1. CuAu-I ordered InGaAs2 (P-4m2), Be on Ga's site next to a vacancy of As, In and Ga in alternate (001) planes (the real alloy is mostly random), charge +2, Cs symmetry, local vibrational mode: the 3rd highest of 3: RPBE at r2SCAN's lattice harmonic vibrational frequency (64-site supercell, single k-point) 274 cm^-1
2. NiSi₂ (Fm-3m, no. 225), vanadium-for-Ni substitution: PBEsol on r2SCAN geometries local magnetic moment on V 0 μB